Q: What does PBEsol give for V_I (q = 0) in a sheet of UNI (24-site supercell)?
A: The height between the outermost atoms is 6.145 Å, the mean outward shift of the defect site's first shell of neighbours is 0.001 Å and the largest shift of a host atom is 0.059 Å.

Q: What does HSE06 give for PbCd₃S₄ (lead cadmium sulfide) (Cm, monoclinic)?
A: The calculated band gap is 2.02 eV.